Simulation summary

When Bi/NiAl(110) (single adatom, bare surface) is calculated with RPBE (remark: the same calculation in r2SCAN+rVV10 missed its lab check on metal adatoms), the energy of adsorption from the free atom (negative for stable adsorption) is -2.713 eV.
We ran HSE06 at r2SCAN's lattice on Ge on Zr's site next to Si on Zr's site in monoclinic ZrO2 (P21/c) (charge -2, C1 symmetry, local vibrational mode: the 2nd highest of 3) (remark: its lab check passed, but had no case like this; the structure may be metastable in r2SCAN) and found that its harm. freq. is 921 cm-1.
We ran RPA@PBEsol//r2SCAN+rVV10 on the reaction H2O(g) → O(surface) + H2(g) on Ge(100)-(2×1):H (one H per dimer atom) with 6.3 O per nm² adsorbed (1.28 nm² cell) (remark: r2SCAN+rVV10 missed its lab check on metals; a rebuilt layer, which a real surface needn't reach) and found that its mean differential reaction energy over the range from zero to this coverage is -0.20 eV.
We ran HSE06+D3(BJ) on a vacancy on a Mo site near the interface of amorphous HfO₂ on monolayer MoS₂ (3.0 Å into the monolayer MoS2 from interface 1, at a site bonded to 6 S) (remark: one site in one model; one charge is only metastable; the carrier is trapped on other atoms nearby; not converged with the cell's size; this method missed its lab check) and found that its ε(-2/-3) − E_VBM (monolayer MoS₂) is 2.14 eV, its trap depth ε(-2/-3) below the monolayer MoS₂ CBM is -0.02 eV, its defect level (-2/-3) above EV of a-HfO₂ is 2.96 eV and its CTL (-2/-3) depth below the a-HfO₂ CBM is 2.59 eV.
We ran r2SCAN+rVV10 on the reaction Si-O + NH3 → Si-NH2 + H-O of one molecule with one Si-O bond in La₂Si₂O₇ glass (at one 1.64 Å bond picked for a low product, with the attacked Si bonded to 4 O, and the leaving O to 1 Si and 2 La at angles of 86° and 165° to the bond, before the molecule comes) (remark: a learned potential made the glass) and found that its net atomic charge on the attacked Si (Bader) is 3.21 e and its Bader charge of the leaving oxygen is -1.55 e.
When the etch step Br2(g) → Br (held as an anion, near the surface but with no covalent bond to it) + Br (on a further Si and its neighbour Si), with the surface's Si-Si parted (the first reaction of Br2 near the Si-Si dimer bond of (*Si)2(*SiH)SiBr) on H-Si(100) surface (2×1, 1 H on each dimer atom) (1.18 nm² cell) is calculated with rev-vdW-DF2//r2SCAN+rVV10 (remark: not checked against measurements), the energy of adsorption before reaction (negative = favourable) is -0.42 eV and the ΔE_rxn from isolated reactants to product is -0.12 eV.
We ran RPBE on r2SCAN geometries on a cobalt dopant on a silicon site in NbSi₂ (P6₂22, no. 180) (remark: not checked against measurements) and found that its solution energy of Co relative to bulk Co and bulk Si is 1.33 eV.
We ran r2SCAN with HSE06 band edges on a beryllium dopant on a cerium site in ceria (CeO₂) (remark: r2SCAN misplaces the host's 4f levels; a charge may not be stable; the host's gap may be too narrow; the carriers probably lie mostly on the host's atoms) and found that its (+4/+3) CTL above the VBM is 0.81 eV, its (+4/+3) CTL below the CBM is 2.81 eV, its (+3/+2) CTL above the VBM is 0.92 eV and its (+3/+2) CTL below the CBM is 2.71 eV.
We ran r2SCAN+rVV10 on one Hf atom on free-standing monolayer 1H-WSe2 with two neighbouring empty Se columns (at the transition state for passing through) and found that its distortion energy of the sheet is 4.21 eV.
We ran RPBE//rev-vdW-DF2 on N₂O* → NO* + N* on EtCp-precovered Ir(111) (1.9 EtCp/nm²) (1.61 nm² cell) (remark: the reactant is unbound in this method, so this means little) and found that its activation energy from the adsorbed reactant is 0.72 eV.
We ran r2SCAN molecular dynamics on the recoil ejection of F from the surface of surface of amorphous HfO₂, initially bare, where 0.8 O per nm² are each replaced by 2 F (kick along the outward normal to the F atom, which has 2 F-Hf bonds to the surface and lies 0.57 Å below the highest atom, 1.19 nm² cell at 0 K, one trajectory after a recoil of 9.467 eV) (remark: the fragment may still share charge with the slab where its flight was stopped; a learned potential made the glass) and found that its height of the F atom above its initial position at 5.58 fs is 0.54 angstrom, its height of the F atom above its initial position at 11.57 fs is 1.07 angstrom, its height of the F atom above its initial position at 17.05 fs is 1.52 angstrom, its height of the F atom above its initial position at 24.31 fs is 2.04 angstrom, its height of the F atom above its initial position at 32.37 fs is 2.56 angstrom and its height of the F atom above its initial position at 41.22 fs is 3.07 angstrom.
We ran PBEsol on HSE06 geometries on the titanium–yttrium complex (Ti_Al–Y_Al) in AlN (charge 0, spin 1/2, about Cs symmetry, nucleus: Ti with 4 N at 1.96 to 2.05 Å, part of the defect and with the most spin) (remark: not checked against measurements) and found that its e²qQ/h of ⁴⁷Ti is -21.9 MHz.